Calculated properties

[SOGGA] VTe₂ [P6̄m2], (0001)-plane biaxial strain: +1%: magnetic moment per atom = 0.31 Bohr magnetons per atom
[PBEsol+DMFT] Fe3Al [Fm-3m], +1% biaxial strain in the (001) plane: largest long-lived d-shell local moment in the paramagnetic state = 2.253 μB, largest instantaneous d-electron local moment = 2.568 μB
[HSE06] NaAlTe₂ [I4̄2d], in the unit cell of AgAlTe₂: computed min. direct gap = 3.553 eV
[OFR2] YRh2B2 [Fddd], on the lattice of CaRh2B2: near-Fermi-level density of states (DOS, window half-width ≈ 0.2 eV) = 0.428 states/eV per atom
[PET-MAD-S 1.6 (machine-learned potential)] HgGa4P4S [R3m]: E_f = -0.47 eV/atom
[PBEsol] BaSrAu₄Ag₂Zn₄ [C2/m], at 3 GPa (remark: without LO-TO splitting): highest Γ-point phonon frequency = 194 1/cm
[AM05] Co₂FePb [Fm3̄m]: magnetic moment per atom = 1.39 Bohr magnetons per atom
[PBEsol] NaLiZrSe₃ [C2/m], (001)-plane biaxial strain: +1.6%: lowest optical-branch frequency at the BZ center (negative for an imaginary mode) = 56.53 1/cm